formula  space group  functional  remark  result
NaNbO2  P63/mmc  HSE  -  calculated E_g 2.27 eV
sulvanite-type Cu3VTe4(100) surface  -  r²SCAN+rVV10  may be polar  surface energy σ 0.66 J m⁻²
Mn7GeN2  P4/mmm, tetragonal  r²SCAN  -  compression modulus 108 GPa
NaCu(SO4)F  C2/c, monoclinic  r²SCAN+U  -  spin-spiral energy gain over the lowest collinear state 0.0 meV per magnetic atom; angular deviation δθ from collinearity for the nearest twisted spin pair in the magnetic spiral 0.00 °; spin-spiral rotation angle per unit length 0 ° per nm
Y2AsS  R-3m, rhombohedral  r²SCAN  -  calculated E_g 0.00 eV
TaRuBe4  F-43m, cubic  MS2  -  density 8.70 g/cm³; DOS(E_F) 0.27 per eV per atom
Rb2Ge2S5  C2/c, monoclinic  r²SCAN+rVV10  -  cell volume per atom 28.4 Å3/atom
La2SnO2  I4/mmm, tetragonal  r²SCAN  -  lowest optical phonon frequency at Γ 65 cm^-1; maximum phonon frequency ω_max at the Gamma point (no NAC) 450 cm^-1